With r2SCAN meta-GGA, we obtain for the (021) surface of YSn2 (Cmcm) a work function φ of 4.35 eV.
With r2SCAN meta-GGA, we obtain for orthorhombic intermetallic Pt<sub>2</sub>Cu (102) (Pnma, No. 62) a work function φ of 5.27 eV.
With r2SCAN meta-GGA, we obtain for the (100) face of orthorhombic ScFe<sub>4</sub>Si<sub>2</sub> (scandium iron silicide) (Pnnm, No. 58) a work function φ of 3.74 eV.
With r2SCAN meta-GGA, we obtain for the (111) face of orthorhombic ZrPdAs (zirconium palladium arsenide) (Pmmn, No. 59) a work function φ of 3.71 eV.